Simulation summary

r2SCAN run on AgMg2Pt (Fm-3m, #225) finished: phonon cutoff energy = 37 meV
PBEsol + spin-orbit coupling run on Mo3Nb2Ta (P4/mmm, #123) finished: phonon cutoff energy = 32 meV
r2SCAN run on TaV4W (F-43m, #216) finished: phonon cutoff energy = 51 meV
PBEsol + spin-orbit coupling run on HgSnSr (P6_3mc, #186) finished: phonon cutoff energy = 19 meV
r2SCAN run on Ta2Nb3Mo2 (R-3m) finished: phonon cutoff energy = 29 meV
r2SCAN run on ScNiCu (Cmcm) finished: phonon cutoff energy = 33 meV
r2SCAN run on C3OSe4Y8 (R-3m, #166) finished: phonon cutoff energy = 60 meV
PBEsol + spin-orbit coupling run on CaIr2Si2 (I4/mmm, #139) finished: phonon cutoff energy = 57 meV
PBEsol + spin-orbit coupling run on In3Pt2 (P-3m1, #164) finished: phonon cutoff energy = 24 meV
r2SCAN run on Sc5Ge3S (P63/mcm) finished: phonon cutoff energy = 51 meV
r2SCAN run on La7Rh3 (P6_3mc, #186) finished: phonon cutoff energy = 17 meV
r2SCAN run on GaRh3Y2 (R-3m, #166) finished: phonon cutoff energy = 35 meV
r2SCAN run on CaIn5O8 (F-43m) finished: phonon cutoff energy = 73 meV
r2SCAN run on Cu2Ge2Mg2Sr (R-3m, #166) finished: phonon cutoff energy = 37 meV
PBEsol on HSE06 bands + spin-orbit coupling run on cuprite (copper(I) oxide), p-type conduction finished: phonon cutoff energy = 83 meV
r2SCAN run on Ta8W (I4/mmm) finished: phonon cutoff energy = 22 meV
r2SCAN run on Ba2CuIr (R3m, #160) finished: phonon cutoff energy = 23 meV
PBEsol + spin-orbit coupling run on Bi3Sr (Pm-3m, #221) finished: phonon cutoff energy = 14 meV
r2SCAN run on SmAu2Si2 (I4/mmm) finished: phonon cutoff energy = 57 meV
r2SCAN run on Sr2NiCuSb2 (P-6m2) finished: phonon cutoff energy = 26 meV
r2SCAN run on Sc2GeSe (R-3m) finished: phonon cutoff energy = 35 meV
r2SCAN run on CaYS2 (R-3m) finished: phonon cutoff energy = 36 meV
r2SCAN run on Al6AuCuY2 (P4mm, #99) finished: phonon cutoff energy = 48 meV
r2SCAN run on AsSc4Te3 (Cmmm, #65) finished: phonon cutoff energy = 32 meV
r2SCAN run on Zr2Ni21B6 (Fm-3m) finished: phonon cutoff energy = 70 meV
PBEsol + spin-orbit coupling run on AlC2Hf4Sn (P-6m2, #187) finished: phonon cutoff energy = 79 meV
PBEsol + spin-orbit coupling run on L12 lanthanum tristannide finished: phonon cutoff energy = 18 meV
r2SCAN run on Au5K (P6/mmm, #191) finished: phonon cutoff energy = 23 meV
PBEsol + spin-orbit coupling run on vulcanite CuTe (Pmmn) finished: phonon cutoff energy = 27 meV
PBEsol + spin-orbit coupling run on dihafnium nitride (P-3m1, #164) finished: phonon cutoff energy = 66 meV
r2SCAN run on Sc2Rh4InGa (P4/mmm) finished: phonon cutoff energy = 37 meV
r2SCAN run on La2NiP2Pt (P-6m2, #187) finished: phonon cutoff energy = 45 meV